Simulation summary

the gas-phase reaction As(nPr)3 → As(nPr)2 + nPr was studied in a collision-limit estimate on ωB97M(2)//PBE0-D3(BJ) (remark: not checked against measurements), where its common logarithm of an upper bound on the high-pressure-limit rate constant in s⁻¹ at 200 °C equals -9.3, its common logarithm of an upper bound on the high-pressure-limit rate constant in s⁻¹ at 300 °C equals -4.0 and its common logarithm of an upper bound on the high-pressure-limit rate constant in s⁻¹ at 400 °C equals -0.3.

Within a collision-limit estimate on CCSD(T)//PBE0-D3(BJ), the gas-phase reaction GeCl2(PH3) → GeCl2 + PH3 (remark: not checked against measurements; at the collision or kT/h limit) is found to have a common logarithm of an upper bound on the high-pressure-limit rate constant in s⁻¹ at 200 °C of 13.0, a common logarithm of an upper bound on the high-pressure-limit rate constant in s⁻¹ at 300 °C of 13.1 and a common logarithm of an upper bound on the high-pressure-limit rate constant in s⁻¹ at 400 °C of 13.1.

the gas-phase reaction Mo(vinyl)F5 → MoF5 + vinyl was studied in a collision-limit estimate on ωB97M(2)//PBE0-D3(BJ) (remark: not checked against measurements), where its common logarithm of an upper bound on the high-pressure-limit rate constant in s⁻¹ at 200 °C equals 4.4, its common logarithm of an upper bound on the high-pressure-limit rate constant in s⁻¹ at 300 °C equals 7.1 and its common logarithm of an upper bound on the high-pressure-limit rate constant in s⁻¹ at 400 °C equals 9.0.

Within a collision-limit estimate on ωB97M-V//PBE0-D3(BJ), the gas-phase reaction Zr(MeCp)(NEtMe)3 → Zr(MeCp)(NEtMe)2 + NEtMe (remark: not checked against measurements) is found to have a common logarithm of an upper bound on the high-pressure-limit rate constant in s⁻¹ at 200 °C of -17.3, a common logarithm of an upper bound on the high-pressure-limit rate constant in s⁻¹ at 300 °C of -10.7 and a common logarithm of an upper bound on the high-pressure-limit rate constant in s⁻¹ at 400 °C of -6.1.

the gas-phase reaction MnCp(CO)2(thf) → MnCp(CO)(thf) + CO (thf: tetrahydrofuran) was studied in a collision-limit estimate on r2SCAN-D4//PBE0-D3(BJ) (remark: not checked against measurements; a ground state's spin is unsure), where its common logarithm of an upper bound on the high-pressure-limit rate constant in s⁻¹ at 200 °C equals -3.7, its common logarithm of an upper bound on the high-pressure-limit rate constant in s⁻¹ at 300 °C equals 0.6 and its common logarithm of an upper bound on the high-pressure-limit rate constant in s⁻¹ at 400 °C equals 3.6.

the gas-phase reaction WCl3(OH)3 → WCl3(OH)2 + OH was studied in a collision-limit estimate on PBE0-D3(BJ) (remark: not checked against measurements), where its common logarithm of an upper bound on the high-pressure-limit rate constant in s⁻¹ at 200 °C equals -13.1, its common logarithm of an upper bound on the high-pressure-limit rate constant in s⁻¹ at 300 °C equals -7.6 and its common logarithm of an upper bound on the high-pressure-limit rate constant in s⁻¹ at 400 °C equals -3.7.

Within a collision-limit estimate on r2SCAN-D4//PBE0-D3(BJ), the gas-phase reaction Ni(PMe3)4 → Ni(PMe3)3 + PMe3 (remark: not checked against measurements) is found to have a common logarithm of an upper bound on the high-pressure-limit rate constant in s⁻¹ at 200 °C of 4.7, a common logarithm of an upper bound on the high-pressure-limit rate constant in s⁻¹ at 300 °C of 7.6 and a common logarithm of an upper bound on the high-pressure-limit rate constant in s⁻¹ at 400 °C of 9.7.

Within a collision-limit estimate on ωB97M-V//PBE0-D3(BJ), the gas-phase reaction GeMe3(GeH3) → GeMe3 + GeH3 (remark: not checked against measurements) is found to have a common logarithm of an upper bound on the high-pressure-limit rate constant in s⁻¹ at 200 °C of -13.4, a common logarithm of an upper bound on the high-pressure-limit rate constant in s⁻¹ at 300 °C of -7.9 and a common logarithm of an upper bound on the high-pressure-limit rate constant in s⁻¹ at 400 °C of -4.0.

Within a collision-limit estimate on r2SCAN-D4//PBE0-D3(BJ), the gas-phase reaction Si(NHEt)(NMe2)3 → Si(NMe2)3 + NHEt (remark: not checked against measurements) is found to have a common logarithm of an upper bound on the high-pressure-limit rate constant in s⁻¹ at 200 °C of -23.2, a common logarithm of an upper bound on the high-pressure-limit rate constant in s⁻¹ at 300 °C of -15.5 and a common logarithm of an upper bound on the high-pressure-limit rate constant in s⁻¹ at 400 °C of -10.1.

Within a collision-limit estimate on r2SCAN-D4//PBE0-D3(BJ), the gas-phase reaction Ru(Me-amd)3 → Ru(Me-amd)2 + Me-amd (Me-amd: N,N'-dimethylacetamidinato) (remark: not checked against measurements) is found to have a common logarithm of an upper bound on the high-pressure-limit rate constant in s⁻¹ at 200 °C of -9.4, a common logarithm of an upper bound on the high-pressure-limit rate constant in s⁻¹ at 300 °C of -4.0 and a common logarithm of an upper bound on the high-pressure-limit rate constant in s⁻¹ at 400 °C of -0.3.

Within a collision-limit estimate on PBE0-D3(BJ), the gas-phase reaction SnEt3 → SnEt2 + Et (remark: not checked against measurements) is found to have a common logarithm of an upper bound on the high-pressure-limit rate constant in s⁻¹ at 200 °C of 2.6, a common logarithm of an upper bound on the high-pressure-limit rate constant in s⁻¹ at 300 °C of 5.5 and a common logarithm of an upper bound on the high-pressure-limit rate constant in s⁻¹ at 400 °C of 7.6.

the gas-phase reaction SiCl3(acac) → SiCl3 + acac (acac: acetylacetonato) was studied in a collision-limit estimate on ωB97M-V//PBE0-D3(BJ) (remark: not checked against measurements), where its common logarithm of an upper bound on the high-pressure-limit rate constant in s⁻¹ at 200 °C equals -24.4, its common logarithm of an upper bound on the high-pressure-limit rate constant in s⁻¹ at 300 °C equals -16.5 and its common logarithm of an upper bound on the high-pressure-limit rate constant in s⁻¹ at 400 °C equals -11.0.

the gas-phase reaction Si(CH2Ph)(NMe2)3 → Si(NMe2)3 + CH2Ph was studied in a collision-limit estimate on ωB97M-V//PBE0-D3(BJ) (remark: not checked against measurements), where its common logarithm of an upper bound on the high-pressure-limit rate constant in s⁻¹ at 200 °C equals -17.5, its common logarithm of an upper bound on the high-pressure-limit rate constant in s⁻¹ at 300 °C equals -10.8 and its common logarithm of an upper bound on the high-pressure-limit rate constant in s⁻¹ at 400 °C equals -6.1.

the gas-phase reaction Cu(nacnac)(C2H4) → Cu(nacnac) + C2H4 (nacnac: N,N'-dimethyl-2,4-pentanediiminato) was studied in a collision-limit estimate on ωB97M-V//PBE0-D3(BJ) (remark: not checked against measurements), where its common logarithm of an upper bound on the high-pressure-limit rate constant in s⁻¹ at 200 °C equals 4.7, its common logarithm of an upper bound on the high-pressure-limit rate constant in s⁻¹ at 300 °C equals 7.1 and its common logarithm of an upper bound on the high-pressure-limit rate constant in s⁻¹ at 400 °C equals 8.8.

the gas-phase reaction SI2 → SI + I was studied in a collision-limit estimate on ωB97M-V//PBE0-D3(BJ) (remark: not checked against measurements; spin-orbit coupling is treated only roughly), where its common logarithm of an upper bound on the high-pressure-limit rate constant in s⁻¹ at 200 °C equals -0.3, its common logarithm of an upper bound on the high-pressure-limit rate constant in s⁻¹ at 300 °C equals 2.5 and its common logarithm of an upper bound on the high-pressure-limit rate constant in s⁻¹ at 400 °C equals 4.5.

Within a collision-limit estimate on ωB97M(2)//PBE0-D3(BJ), the gas-phase reaction [Zn(OiPr)2]2 → 2 Zn(OiPr)2 (remark: not checked against measurements) is found to have a common logarithm of an upper bound on the high-pressure-limit rate constant in s⁻¹ at 200 °C of 0.4, a common logarithm of an upper bound on the high-pressure-limit rate constant in s⁻¹ at 300 °C of 3.8 and a common logarithm of an upper bound on the high-pressure-limit rate constant in s⁻¹ at 400 °C of 6.3.